Relaxed structures from a DFT study of InAs (F-43m); in compression along [111]

They can include metastable forms, forms that only their symmetry keeps from distorting, and reference structures, such as a clean host or a free molecule. Many lattices were held, and may come from another functional.

The crystal (InAs), relaxed in r2SCAN with its compressive strain held at 0.8% and its other strains free:
{"group": "R3m", "cell": {"a": 4.328, "c": 10.498}, "sites": [["As", "3a", 0, 0, 0.2506], ["In", "3a", 0, 0, 0.9994]]}

The crystal (InAs), relaxed in r2SCAN with its compressive strain held at 2% and its other strains free:
{"group": "R3m", "cell": {"a": 4.34, "c": 10.371}, "sites": [["As", "3a", 0, 0, 0.2514], ["In", "3a", 0, 0, 0.9986]]}

The crystal (InAs), relaxed in r2SCAN with its compressive strain held at 4% and its other strains free:
{"group": "R3m", "cell": {"a": 4.363, "c": 10.16}, "sites": [["As", "3a", 0, 0, 0.2531], ["In", "3a", 0, 0, 0.9969]]}

The crystal (InAs), relaxed in r2SCAN with its compressive strain held at 6% and its other strains free:
{"group": "R3m", "cell": {"a": 4.386, "c": 9.948}, "sites": [["As", "3a", 0, 0, 0.255], ["In", "3a", 0, 0, 0.995]]}

The crystal (InAs), relaxed in r2SCAN with its compressive strain held at 8% and its other strains free:
{"group": "R3m", "cell": {"a": 4.411, "c": 9.736}, "sites": [["As", "3a", 0, 0, 0.2571], ["In", "3a", 0, 0, 0.9929]]}

The crystal (InAs), relaxed in r2SCAN with its compressive strain held at 10% and its other strains free:
{"group": "R3m", "cell": {"a": 4.437, "c": 9.525}, "sites": [["As", "3a", 0, 0, 0.2595], ["In", "3a", 0, 0, 0.9905]]}

The crystal (InAs), relaxed in r2SCAN with its compressive strain held at 12% and its other strains free:
{"group": "R3m", "cell": {"a": 4.465, "c": 9.313}, "sites": [["As", "3a", 0, 0, 0.2622], ["In", "3a", 0, 0, 0.9878]]}

The crystal (InAs), relaxed in r2SCAN with its compressive strain held at 14% and its other strains free:
{"group": "R3m", "cell": {"a": 4.494, "c": 9.101}, "sites": [["As", "3a", 0, 0, 0.2652], ["In", "3a", 0, 0, 0.9848]]}

The crystal (InAs), relaxed in r2SCAN with its compressive strain held at 16% and its other strains free:
{"group": "R3m", "cell": {"a": 4.525, "c": 8.89}, "sites": [["As", "3a", 0, 0, 0.2686], ["In", "3a", 0, 0, 0.9814]]}

The crystal (InAs), relaxed in r2SCAN with its compressive strain held at 18% and its other strains free:
{"group": "R3m", "cell": {"a": 4.553, "c": 8.678}, "sites": [["As", "3a", 0, 0, 0.2721], ["In", "3a", 0, 0, 0.9779]]}

The crystal (InAs), relaxed in r2SCAN with its compressive strain held at 20% and its other strains free:
{"group": "R3m", "cell": {"a": 4.586, "c": 8.466}, "sites": [["As", "3a", 0, 0, 0.2761], ["In", "3a", 0, 0, 0.9739]]}

The crystal (InAs), relaxed in r2SCAN with its compressive strain held at 24% and its other strains free:
{"group": "R3m", "cell": {"a": 4.65, "c": 8.043}, "sites": [["As", "3a", 0, 0, 0.2858], ["In", "3a", 0, 0, 0.9642]]}

The crystal (InAs), relaxed in r2SCAN with its compressive strain held at 26% and its other strains free:
{"group": "R3m", "cell": {"a": 4.692, "c": 7.831}, "sites": [["As", "3a", 0, 0, 0.2935], ["In", "3a", 0, 0, 0.9565]]}

The crystal (InAs), relaxed in r2SCAN with its compressive strain held at 22% and its other strains free:
{"group": "R3m", "cell": {"a": 4.616, "c": 8.255}, "sites": [["As", "3a", 0, 0, 0.2808], ["In", "3a", 0, 0, 0.9692]]}

The crystal (InAs), relaxed in PBEsol with its compressive strain held at 0.8% and its other strains free:
{"group": "R3m", "cell": {"a": 4.312, "c": 10.458}, "sites": [["As", "3a", 0, 0, 0.2506], ["In", "3a", 0, 0, 0.9994]]}

The crystal (InAs), relaxed in PBEsol with its compressive strain held at 2% and its other strains free:
{"group": "R3m", "cell": {"a": 4.325, "c": 10.331}, "sites": [["As", "3a", 0, 0, 0.2515], ["In", "3a", 0, 0, 0.9985]]}

The crystal (InAs), relaxed in PBEsol with its compressive strain held at 4% and its other strains free:
{"group": "R3m", "cell": {"a": 4.347, "c": 10.12}, "sites": [["As", "3a", 0, 0, 0.2532], ["In", "3a", 0, 0, 0.9968]]}

The crystal (InAs), relaxed in PBEsol with its compressive strain held at 6% and its other strains free:
{"group": "R3m", "cell": {"a": 4.372, "c": 9.91}, "sites": [["As", "3a", 0, 0, 0.2551], ["In", "3a", 0, 0, 0.9949]]}

The crystal (InAs), relaxed in PBEsol with its compressive strain held at 8% and its other strains free:
{"group": "R3m", "cell": {"a": 4.398, "c": 9.699}, "sites": [["As", "3a", 0, 0, 0.2574], ["In", "3a", 0, 0, 0.9926]]}

The crystal (InAs), relaxed in PBEsol with its compressive strain held at 10% and its other strains free:
{"group": "R3m", "cell": {"a": 4.425, "c": 9.488}, "sites": [["As", "3a", 0, 0, 0.2599], ["In", "3a", 0, 0, 0.9901]]}

The crystal (InAs), relaxed in PBEsol with its compressive strain held at 12% and its other strains free:
{"group": "R3m", "cell": {"a": 4.455, "c": 9.277}, "sites": [["As", "3a", 0, 0, 0.2627], ["In", "3a", 0, 0, 0.9873]]}

The crystal (InAs), relaxed in PBEsol with its compressive strain held at 14% and its other strains free:
{"group": "R3m", "cell": {"a": 4.485, "c": 9.066}, "sites": [["As", "3a", 0, 0, 0.2659], ["In", "3a", 0, 0, 0.9841]]}

The crystal (InAs), relaxed in PBEsol with its compressive strain held at 16% and its other strains free:
{"group": "R3m", "cell": {"a": 4.51, "c": 8.855}, "sites": [["As", "3a", 0, 0, 0.2692], ["In", "3a", 0, 0, 0.9808]]}

The crystal (InAs), relaxed in PBEsol with its compressive strain held at 18% and its other strains free:
{"group": "R3m", "cell": {"a": 4.543, "c": 8.645}, "sites": [["As", "3a", 0, 0, 0.2731], ["In", "3a", 0, 0, 0.9769]]}

The crystal (InAs), relaxed in PBEsol with its compressive strain held at 22% and its other strains free:
{"group": "R3m", "cell": {"a": 4.603, "c": 8.223}, "sites": [["As", "3a", 0, 0, 0.2831], ["In", "3a", 0, 0, 0.9669]]}

The crystal (InAs), relaxed in PBEsol with its compressive strain held at 21% and its other strains free:
{"group": "R3m", "cell": {"a": 4.586, "c": 8.328}, "sites": [["As", "3a", 0, 0, 0.2802], ["In", "3a", 0, 0, 0.9698]]}

The crystal (InAs), relaxed in PBEsol with its compressive strain held at 20% and its other strains free:
{"group": "R3m", "cell": {"a": 4.572, "c": 8.434}, "sites": [["As", "3a", 0, 0, 0.2777], ["In", "3a", 0, 0, 0.9723]]}

The crystal (InAs), relaxed in RPBE with its compressive strain held at 0.8% and its other strains free:
{"group": "R3m", "cell": {"a": 4.431, "c": 10.747}, "sites": [["As", "3a", 0, 0, 0.2505], ["In", "3a", 0, 0, 0.9995]]}

The crystal (InAs), relaxed in RPBE with its compressive strain held at 2% and its other strains free:
{"group": "R3m", "cell": {"a": 4.442, "c": 10.617}, "sites": [["As", "3a", 0, 0, 0.2513], ["In", "3a", 0, 0, 0.9987]]}

The crystal (InAs), relaxed in RPBE with its compressive strain held at 4% and its other strains free:
{"group": "R3m", "cell": {"a": 4.463, "c": 10.401}, "sites": [["As", "3a", 0, 0, 0.2528], ["In", "3a", 0, 0, 0.9972]]}

The crystal (InAs), relaxed in RPBE with its compressive strain held at 6% and its other strains free:
{"group": "R3m", "cell": {"a": 4.486, "c": 10.184}, "sites": [["As", "3a", 0, 0, 0.2545], ["In", "3a", 0, 0, 0.9955]]}

The crystal (InAs), relaxed in RPBE with its compressive strain held at 8% and its other strains free:
{"group": "R3m", "cell": {"a": 4.511, "c": 9.967}, "sites": [["As", "3a", 0, 0, 0.2565], ["In", "3a", 0, 0, 0.9935]]}

The crystal (InAs), relaxed in RPBE with its compressive strain held at 10% and its other strains free:
{"group": "R3m", "cell": {"a": 4.538, "c": 9.751}, "sites": [["As", "3a", 0, 0, 0.2588], ["In", "3a", 0, 0, 0.9912]]}

The crystal (InAs), relaxed in RPBE with its compressive strain held at 12% and its other strains free:
{"group": "R3m", "cell": {"a": 4.567, "c": 9.534}, "sites": [["As", "3a", 0, 0, 0.2614], ["In", "3a", 0, 0, 0.9886]]}

The crystal (InAs), relaxed in RPBE with its compressive strain held at 14% and its other strains free:
{"group": "R3m", "cell": {"a": 4.599, "c": 9.317}, "sites": [["As", "3a", 0, 0, 0.2645], ["In", "3a", 0, 0, 0.9855]]}

The crystal (InAs), relaxed in RPBE with its compressive strain held at 16% and its other strains free:
{"group": "R3m", "cell": {"a": 4.628, "c": 9.101}, "sites": [["As", "3a", 0, 0, 0.2676], ["In", "3a", 0, 0, 0.9824]]}

The crystal (InAs), relaxed in RPBE with its compressive strain held at 18% and its other strains free:
{"group": "R3m", "cell": {"a": 4.658, "c": 8.884}, "sites": [["As", "3a", 0, 0, 0.2711], ["In", "3a", 0, 0, 0.9789]]}

The crystal (InAs), relaxed in RPBE with its compressive strain held at 20% and its other strains free:
{"group": "R3m", "cell": {"a": 4.694, "c": 8.667}, "sites": [["As", "3a", 0, 0, 0.2753], ["In", "3a", 0, 0, 0.9747]]}

The crystal (InAs), relaxed in RPBE with its compressive strain held at 24% and its other strains free:
{"group": "R3m", "cell": {"a": 4.765, "c": 8.234}, "sites": [["As", "3a", 0, 0, 0.2858], ["In", "3a", 0, 0, 0.9642]]}

The crystal (InAs), relaxed in RPBE with its compressive strain held at 23% and its other strains free:
{"group": "R3m", "cell": {"a": 4.745, "c": 8.342}, "sites": [["As", "3a", 0, 0, 0.2824], ["In", "3a", 0, 0, 0.9676]]}

The crystal (InAs), relaxed in RPBE with its compressive strain held at 22% and its other strains free:
{"group": "R3m", "cell": {"a": 4.726, "c": 8.451}, "sites": [["As", "3a", 0, 0, 0.2799], ["In", "3a", 0, 0, 0.9701]]}
